DFT results

Task: estimate the PBEsol result for La4GeAsSe2 in Imma (Imma ordering, 62% unlike pairs).
Answer: V/N 28.3 Å³/atom

Task: estimate the PET-MAD-S 1.6 (machine-learned potential) result for Hf3Ta2WN6 in P3m1 (uniaxial [11-20] strain of +3%).
Answer: V/N 11.1 Å³/atom